Crystal; Space group; Case; Functional; Result
ordered In0.625Ga0.375Se; Pm, No. 6; V_{Ga}^{×} (site 1 of 3), 32 atoms per supercell, pure elements as reference; SevenNet-0+D3(BJ) (machine-learned potential); formation enthalpy 1.5 eV
Pd2B; Pnnm, No. 58; (001) slab, 6.2-Å-thick slab; r2SCAN+SOC; calculated energy band gap 0.0 eV